First-principles data

Within HSE06, the S–Au complex (S_Si–Au_Si) in silicon (charge +1, spin 1, about C3v symmetry, nucleus: S with 3 Si at 2.32 Å and 1 Au at 2.71 Å, part of the defect, 2.71 Å from the atom with the most spin) (remark: the ground state is unsure) is found to have a ³³S nuclear quadrupole coupling constant of 19.7 MHz, a quadrupole asymmetry parameter of 0.00, a net spin within the atom's Voronoi cell of 0.020 electrons, a s-orbital spin population in the atom's PAW sphere of -0.001 electrons and a d contribution to the site's PAW-sphere spin magnetisation of 0.003 electrons.
Within HSE06, the S–Li complex (S_N–Li_Al) in aluminum nitride (charge +2, spin 3/2, about C3v symmetry, nucleus: S with 3 Al at 2.27 Å and 1 Li at 2.30 Å, part of the defect, 2.98 Å from the atom with the most spin) (remark: the ground state is unsure) is found to have a ³³S nuclear quadrupole coupling constant of -3.71 MHz, a quadrupole asymmetry parameter of 0.00, a net spin within the atom's Voronoi cell of 0.168 electrons, a s-orbital spin population in the atom's PAW sphere of 0.017 electrons, a local p-channel spin population (PAW-sphere projection) of 0.113 electrons and a d contribution to the site's PAW-sphere spin magnetisation of 0.003 electrons.
The H–S complex (H_i–S_O) in monoclinic hafnium oxide (charge 0, spin 1/2, on the O site with 3 Hf at a mean 2.08 Å, about C1 symmetry, nucleus: S with 1 H at 1.84 Å and 3 Hf at 2.39 to 2.57 Å, part of the defect, 1.84 Å from the atom with the most spin) was studied in r2SCAN on HSE06 geometries (remark: this charge is never the stable one), where its ³³S nuclear quadrupole coupling constant equals -19.4 MHz and its net spin within the atom's Voronoi cell equals 0.307 electrons.
A vanadium atom occupying a Si lattice site next to a S atom occupying a C lattice site in 4H-silicon carbide (4H polytype, charge +1, spin 1, on the quasi-cubic site of C and the quasi-cubic site of Si, about C3v symmetry, nucleus: S with 3 Si at 2.18 Å and 1 V at 2.31 Å, part of the defect, 2.31 Å from the atom with the most spin) was studied in r2SCAN on HSE06 geometries, where its ³³S nuclear quadrupole coupling constant equals 7.17 MHz and its net spin within the atom's Voronoi cell equals 0.044 electrons.